Compound, System, Method, Remark, Result
decomposition of surface-bound cyclo[C(C(CH2)(CH3))CHCHC(CH3)CHCH] to adsorbed cyclo[C(C(CH)(CH3))CHCHC(CH3)CHCH] and adsorbed H over Ru(10-11), -, harmonic transition-state theory on RPBE//rev-vdW-DF2, -, "log10(kf/s⁻¹) at 200 °C 9.7; log10(kf/s⁻¹) at 300 °C 10.4; log10(kf/s⁻¹) at 400 °C 10.8; log10 of the reverse rate constant in s⁻¹ at 300 °C, per site at unit coverages 7.4; reactive sticking coefficient at 300 °C (log10) 0.0"
elementary step SiCl4* + * → SiCl3* + Cl* on Ir(111), -, harmonic transition-state theory on r2SCAN+rVV10//rev-vdW-DF2, the same calculation in rev-vdW-DF2 missed its lab check on barriers; the saddle is mainly another motion than the bond's breaking, "log10(kf/s⁻¹) at 200 °C 6.8; log10(kf/s⁻¹) at 300 °C 7.7; log10(kf/s⁻¹) at 400 °C 8.4; log10 of the reverse rate constant in s⁻¹ at 300 °C, per site at unit coverages -7.4; reactive sticking coefficient at 300 °C (log10) -2.6"
the reaction MoCl2* → MoCl* + Cl* on Mo(110) precovered with 6.2 I per nm², 1.12 nm² cell, harmonic transition-state theory on optB88-vdW//rev-vdW-DF2, the same calculation in rev-vdW-DF2 missed its lab check on clean surfaces' barriers, "log10(kf/s⁻¹) at 200 °C 7.9; log10(kf/s⁻¹) at 300 °C 8.7; log10(kf/s⁻¹) at 400 °C 9.2; log10 of the reverse rate constant in s⁻¹ at 300 °C, per site at unit coverages 3.8"
elementary step CCHCHCHCHO* + * → CCHCHCHCO* + H* on Rh(211), -, harmonic transition-state theory on r2SCAN+rVV10//rev-vdW-DF2, the same calculation in rev-vdW-DF2 missed its lab check on barriers; the slab's lower magnetic state isn't used, "log10(kf/s⁻¹) at 200 °C 8.4; log10(kf/s⁻¹) at 300 °C 9.3; log10(kf/s⁻¹) at 400 °C 9.9; log10 of the reverse rate constant in s⁻¹ at 300 °C, per site at unit coverages 5.3"